According to r2SCAN-D4//ωB97X-D3(BJ), the homogeneous gas reaction Ta(CH3)3Cl2 + Br → Ta(CH2)(CH3)2Cl2 + HBr (abstraction by Br) (remark: the same calculation in ωB97M-V missed its lab check on activation energies; the saddle lies below the separated products) has an activation enthalpy at 298 K (from separated reactants, doublet path) of 10.1 kJ/mol.

At the PBE0-D3(BJ)//ωB97X-D3(BJ) level, the gas-phase abstraction Sc(Me-amd)3 + CH3 → Sc(CH3NC(CH2)NCH3)(Me-amd)2 + CH4 (Me-amd: N,N'-dimethylacetamidinate) (remark: the same calculation in ωB97M-V missed its lab check on activation energies) shows an activation enthalpy at 298 K (from separated reactants, doublet path) of 22.3 kJ/mol.

According to PBE0-D3(BJ)//ωB97X-D3(BJ), the gas-phase ligand exchange WO2Cl2 + SiH(CH3)3 → WH(O)2Cl + SiCl(CH3)3 (remark: not checked against measurements) has an activation enthalpy at 298 K (from separated reactants, singlet path) of 64.5 kJ/mol.

According to PBE0-D3(BJ)//ωB97X-D3(BJ), the gas-phase ligand exchange TiBr4 + GeH4 → TiHBr3 + GeH3Br (remark: not checked against measurements) has an activation enthalpy at 298 K (from separated reactants, singlet path) of 124.3 kJ/mol.

According to ωB97M-V//ωB97X-D3(BJ), the homogeneous gas reaction Pt(CH3)2(CO)2 + Cl → Pt(CH2)(CH3)(CO)2 + HCl (abstraction by Cl) (remark: this method missed its lab check on activation energies; the saddle lies below the separated products) has an activation enthalpy at 298 K (from separated reactants, doublet path) of -29.4 kJ/mol.

At the PBE0-D3(BJ)//ωB97X-D3(BJ) level, the gas-phase reaction SiHCl3 + Si(CH3)3(N(CH3)2) → SiHCl2N(CH3)2 + SiCl(CH3)3 (remark: not checked against measurements; part of the path wasn't followed, so the barrier may be higher) shows an activation enthalpy at 298 K (from separated reactants, singlet path) of 82.1 kJ/mol.

At the PW6B95-D3(BJ)//ωB97X-D3(BJ) level, the gas-phase silylation YCp3 + SiH4 → Y(SiH3)Cp2 + CpH (remark: not checked against measurements; the saddle lies below the separated products) shows an activation enthalpy at 298 K (from separated reactants, singlet path) of 110.7 kJ/mol.

At the CCSD(T)//ωB97X-D3(BJ) level, the formation of Sn(CH2)(CH3)3 and NH3 from Sn(CH3)4 and NH2 via gas-phase abstraction (remark: the same calculation in ωB97M-V missed its lab check on activation energies; its basis overbinds saddles with such heavy atoms, so the barrier is probably too low) shows an activation enthalpy at 298 K (from separated reactants, doublet path) of 34.7 kJ/mol.

According to CCSD(T)//ωB97X-D3(BJ), MoF5 + HCOOH → Mo(HCOO)F4 + HF (gas-phase protonolysis) (remark: the same calculation in ωB97M-V missed its lab check on activation energies; a lower saddle may exist; its basis overbinds saddles with such heavy atoms, so the barrier is probably too low) has an activation enthalpy at 298 K (from separated reactants, doublet path) of -22.0 kJ/mol.

According to r2SCAN-D4//ωB97X-D3(BJ), the gas-phase protolysis TiCpCl3 + CH3OH → Ti(CH3O)Cl3 + CpH (remark: the same calculation in ωB97M-V missed its lab check on activation energies; part of the path wasn't followed, so the barrier may be higher) has an activation enthalpy at 298 K (from separated reactants, singlet path) of 71.9 kJ/mol.

At the ωB97M-V//ωB97X-D3(BJ) level, the exchange reaction Mo(C2H5)Cl3(g) + Zn(C2H5)2(g) → Mo(C2H5)2Cl2(g) + Zn(C2H5)Cl(g) (remark: not checked against measurements) shows an activation enthalpy at 298 K (from separated reactants, triplet path) of -6.1 kJ/mol.

At the PBE0-D3(BJ)//ωB97X-D3(BJ) level, AlH(CH3)2 + CH3SH → Al(CH3S)(CH3)2 + H2 (gas-phase protonolysis) (remark: the same calculation in ωB97M-V missed its lab check on activation energies) shows an activation enthalpy at 298 K (from separated reactants, singlet path) of -26.9 kJ/mol.

According to PBE0-D3(BJ)//ωB97X-D3(BJ), the gas-phase protolysis Pt(CH3)3Cp + N2H4 → Pt(NH2NH)(CH3)3 + CpH (remark: the same calculation in ωB97M-V missed its lab check on activation energies; the saddle lies below the separated products) has an activation enthalpy at 298 K (from separated reactants, singlet path) of 73.9 kJ/mol.

At the ωB97M-V//ωB97X-D3(BJ) level, the gas-phase protolysis Hf(OH)Cl3 + H2O → Hf(OH)2Cl2 + HCl (remark: this method missed its lab check on activation energies; the saddle lies below the separated products) shows an activation enthalpy at 298 K (from separated reactants, singlet path) of 14.3 kJ/mol.

According to PBE0-D3(BJ)//ωB97X-D3(BJ), the gas-phase protolysis Pt(acac)2 + (CH3)2NNH2 → Pt(CH3N(CH3)NH)(acac) + Hacac (Hacac: acetylacetone (enol), acac: acetylacetonate) (remark: the same calculation in ωB97M-V missed its lab check on activation energies; part of the path wasn't followed, so the barrier may be higher) has an activation enthalpy at 298 K (from separated reactants, singlet path) of 83.6 kJ/mol.

At the PBE0-D3(BJ)//ωB97X-D3(BJ) level, the gas-phase oxidative addition Co(CO)2(NO) + HBr → CoHBr(CO)2(NO) (remark: the same calculation in ωB97M-V missed its lab check on activation energies; spin-contaminated) shows an activation enthalpy at 298 K (from separated reactants, singlet path) of -18.2 kJ/mol.